Calculated properties

DFT-PBEsol predicts that a neutral scandium monovacancy (VSc) in ZnPdPtSc (space group I-4m2) (32-atom supercell, referenced to the pure elements) has a formation energy E_f of 3.3 eV.
DFT-r2SCAN gives a neutral silver monovacancy (VAg) in AgF2H (space group R-3m) (32-atom supercell, referenced to the pure elements) a formation energy E_f of 0.9 eV.
DFT-r2SCAN gives a neutral magnesium monovacancy (VMg) (8-fold site) in Al2Pd4Mg3 (space group P-3m1) (36-atom supercell, referenced to the pure elements) a formation energy E_f of 2.0 eV.
PET-OMat-S (machine-learned potential) predicts that a neutral scandium-on-zinc antisite defect (ScZn) in Zn2ZrSc (space group P4/mmm) (32-atom supercell, referenced to the pure elements) has a formation energy E_f of 1.6 eV.
MACE-MPA-0+D3(BJ) (machine-learned potential) gives a neutral oxygen monovacancy (VO) (next to 3 Sc and 1 Y) in Sc2Y4O9 (space group C2/m) (30-atom supercell, referenced to the pure elements) a formation energy E_f of 6.0 eV.
DFT-HSE06 gives a neutral In vacancy (next to 4 P) in In5Ga3P6Sb2 (space group Fmm2) (32-atom cell, from the pure elements) (remark: doubtful: it includes the strain energy of another functional's geometry) a formation energy E_f of 4.9 eV.
PET-OMat-S (machine-learned potential) gives a neutral sodium monovacancy (VNa) in CrNaSe2 (space group P-3m1) (36-atom supercell, referenced to the pure elements) a formation energy E_f of 1.7 eV.
DFT (LDA) predicts that a neutral In vacancy in Ti6PdIn (space group Pm-3) (32-atom cell, from the pure elements) (remark: doubtful: it includes the strain energy of another functional's geometry) has a formation energy E_f of 3.9 eV.
DFT-PBEsol gives a neutral In vacancy (site 3 of 4) in In4Ga2AsSb5 (space group P3m1) (36-atom cell, from the pure elements) (remark: doubtful) a formation energy E_f of 1.6 eV.
DFT (LDA) gives neutral interstitial carbon (C_i) in BiSn2In9 (space group P4/mmm) (24-atom supercell, referenced to the pure elements) (remark: doubtful: it includes the strain energy of another functional's geometry) a formation energy E_f of 3.1 eV.
DFT-PBEsol predicts that a neutral sulfur-on-tellurium antisite defect (STe) in WMoS2Te2 (space group P-6m2) (24-atom supercell, referenced to the pure elements) (remark: doubtful: it includes the strain energy of another functional's geometry) has a formation energy E_f of -1.6 eV.
DFT-PBEsol predicts that a neutral N interstitial in VIr7 (space group Fm-3m) (32-atom cell, Ir-rich) has a formation energy E_f of 2.2 eV.
PET-OMat-S (machine-learned potential) predicts that a neutral silicon-on-germanium antisite defect (SiGe) in Ni5GeSi (space group P4/mmm) (28-atom supercell, referenced to the pure elements) has a formation energy E_f of -0.6 eV.
DFT-PBEsol gives a neutral indium-on-rubidium antisite defect (InRb) in In4Rb (space group I4/mmm) (In-rich environment, 25 atoms per supercell) a formation energy E_f of 0.6 eV.
r2SCAN+rVV10 predicts that a neutral Se vacancy in Pd3NiSe4 (space group P42/m) (32-atom cell, from the pure elements) has a formation energy E_f of 3.3 eV.
DFT-r2SCAN gives a neutral antimony monovacancy (VSb) in SbN2Te2 (space group P-1) (35-atom supercell, referenced to the pure elements) (remark: doubtful: it includes the strain energy of another functional's geometry) a formation energy E_f of 0.4 eV.